First-principles data

r²SCAN with spin–orbit coupling run on Li2O6PbTe (space group R3, #146) finished: energy separation of the spin-split valence bands = 1 meV, conduction-band spin splitting = 0.00 meV
r²SCAN with spin–orbit coupling run on Pb5Te4S (space group R-3m) finished: energy separation of the spin-split valence bands = 0.00 meV, spin-splitting coefficient αVB = 0.00 eV Å, conduction-band spin splitting = 0.00 meV, CB spin-splitting coefficient α = 0.00 eV Å
r²SCAN with spin–orbit coupling run on C6H4Ag2AsNO6 (space group P2_1, #4) finished: energy separation of the spin-split valence bands = 6 meV, conduction-band spin splitting = 0.00 meV
r²SCAN with spin–orbit coupling run on Br6GeScTl (space group P312, #149) finished: energy separation of the spin-split valence bands = 42 meV, spin-splitting coefficient αVB = 0.28 eV Å, conduction-band spin splitting = 49 meV
r²SCAN with spin–orbit coupling run on radium neptunium nitride (Ra4NpN5) (space group I4, #79) finished: energy separation of the spin-split valence bands = 4 meV, spin-splitting coefficient αVB = 0.07 eV Å, conduction-band spin splitting = 18 meV
r²SCAN with spin–orbit coupling run on P2S6Zr (space group R3, #146) finished: energy separation of the spin-split valence bands = 9 meV, conduction-band spin splitting = 35 meV
r²SCAN with spin–orbit coupling run on lithium lead iodide (LiPbI3) (space group P2_1/m, #11) finished: energy separation of the spin-split valence bands = 0.00 meV, spin-splitting coefficient αVB = 0.00 eV Å, conduction-band spin splitting = 0.00 meV, CB spin-splitting coefficient α = 0.00 eV Å
r²SCAN with spin–orbit coupling run on AcISe (space group P4/nmm, #129) finished: energy separation of the spin-split valence bands = 0.00 meV, spin-splitting coefficient αVB = 0.00 eV Å, conduction-band spin splitting = 0.00 meV, CB spin-splitting coefficient α = 0.00 eV Å
r²SCAN with spin–orbit coupling run on copper rhenium oxide (CuReO4) (space group I4_1cd, #110) finished: energy separation of the spin-split valence bands = 12 meV, spin-splitting coefficient αVB = 0.07 eV Å, conduction-band spin splitting = 0.00 meV
r²SCAN with spin–orbit coupling run on H2STl2 (space group C2/m, #12) finished: energy separation of the spin-split valence bands = 0.00 meV, spin-splitting coefficient αVB = 0.00 eV Å, conduction-band spin splitting = 0.00 meV, CB spin-splitting coefficient α = 0.00 eV Å
r²SCAN with spin–orbit coupling run on Ca2O9Rb2Si3 (space group Pc, #7) finished: energy separation of the spin-split valence bands = 2 meV, conduction-band spin splitting = 0.00 meV
r²SCAN with spin–orbit coupling run on Cr2TiO8 (space group C2/c) finished: energy separation of the spin-split valence bands = 0.00 meV, spin-splitting coefficient αVB = 0.00 eV Å, conduction-band spin splitting = 0.00 meV, CB spin-splitting coefficient α = 0.00 eV Å